First-principles data

crystal & space group & system & functional & remark & result \\
\hline
HfFe$_2$F$_8$ & I-42m & - & PBEsol+DMFT & - & maximum long-time d-shell magnetic moment in the paramagnetic phase 3.927 Bohr magnetons; highest instantaneous on-site magnetic moment of the d electrons 3.936 Bohr magnetons \\
Cr$_2$Ag$_2$SiS$_6$ & C2/m & - & PBEsol+DMFT & not the ground state & maximum long-time d-shell magnetic moment in the paramagnetic phase 3.130 Bohr magnetons; highest instantaneous on-site magnetic moment of the d electrons 3.342 Bohr magnetons \\
CoIn2 & - & (101) film, about 8 Å thick, with Ni for the outermost Co & PBEsol+DMFT & - & maximum long-time d-shell magnetic moment in the paramagnetic phase 0.319 Bohr magnetons; highest instantaneous on-site magnetic moment of the d electrons 1.419 Bohr magnetons; mass enhancement m*/m 1.368 \\
Ti2V2C3N & R-3m & - & PBEsol+DMFT & - & maximum long-time d-shell magnetic moment in the paramagnetic phase 0.165 Bohr magnetons; highest instantaneous on-site magnetic moment of the d electrons 1.735 Bohr magnetons; mass enhancement m*/m 1.190 \\
VTa$_8$N$_9$ & R3m & well-separated dopants & PBEsol+DMFT & - & maximum long-time d-shell magnetic moment in the paramagnetic phase 0.094 Bohr magnetons; highest instantaneous on-site magnetic moment of the d electrons 1.650 Bohr magnetons \\
CrRb$_2$CsF$_6$ & Fm-3m & - & PBEsol+DMFT & - & maximum long-time d-shell magnetic moment in the paramagnetic phase 2.923 Bohr magnetons; highest instantaneous on-site magnetic moment of the d electrons 3.008 Bohr magnetons \\
TiHf$_5$N$_6$ & P2/m & - & PBEsol+DMFT & - & maximum long-time d-shell magnetic moment in the paramagnetic phase 0.167 Bohr magnetons; highest instantaneous on-site magnetic moment of the d electrons 1.458 Bohr magnetons \\
AlB2-type TiB$_2$ & P6/mmm & Br-for-B substitution (Br$_{\mathrm{B}}$), 1-in-16 replacement & PBEsol+DMFT & - & maximum long-time d-shell magnetic moment in the paramagnetic phase 0.085 Bohr magnetons; highest instantaneous on-site magnetic moment of the d electrons 1.580 Bohr magnetons \\